{"formula": "monoclinic zirconia", "sg": "P21/c, no. 14", "case": "Ca_Zr-C_O pair, charge -1, spin 1/2, on the O site with 3 Zr at a mean 2.09 Å, about C1 symmetry, nucleus: O with 1 C at 1.44 Å and 3 Zr at 2.22 to 2.25 Å, 1.44 Å from the atom with the most spin", "xc": "r2SCAN on HSE06 geometries", "quadrupole coupling eQVzz/h of ¹⁷O [MHz]": -6.87, "net spin on the atom (in its Voronoi cell) [electrons]": 0.077}
{"formula": "HfO2", "sg": "Pca21", "case": "Ti on Hf's site next to interstitial O, charge -1, spin 1/2, about C1 symmetry, nucleus: O with 3 Hf at 2.06 to 2.15 Å, 2.44 Å from the atom with the most spin", "xc": "r2SCAN on HSE06 geometries", "remark": "this charge is never the stable one; the electron may be partly the host's own", "quadrupole coupling eQVzz/h of ¹⁷O [MHz]": 1.77, "net spin on the atom (in its Voronoi cell) [electrons]": 0.043}